According to transition-state theory on rev-vdW-DF2//r2SCAN+rVV10 (no better than guessing on published processes), the initial uptake of tricarbonyl(2,3-dimethylbutadiene)ruthenium after the inhibitor aniline (100 Pa; a layer with a one-molecule gap in each cell wherever it stays) on bare Ru(0001) versus methylated amorphous SiO<sub>2</sub> (SiOCH model) with 2.8 Si-CH<sub>3</sub> per nm² and 1.4 OH per nm² (under 10 Pa of precursor) (remark: this method missed its lab check on sticking probabilities; first steps on ideal surfaces, not a film's selectivity; one patch of a glass that a learned potential made; the limits are for a further step that takes 1 s or no time; the slab may have a lower form; this approach missed its lab check on selectivity; uptake on Ru(0001) may be too high; uptake on SiOCH is rough) has a minimum log10 ratio of the uptake rate on Ru(0001) to that on SiOCH at 250 °C of 12.6, a minimum log10 ratio of the uptake rate on Ru(0001) to that on SiOCH at 350 °C of 11.6, an upper limit of the log10 uptake-rate ratio Ru(0001)/SiOCH at 250 °C of 15.0 and an upper limit of the log10 uptake-rate ratio Ru(0001)/SiOCH at 350 °C of 14.0.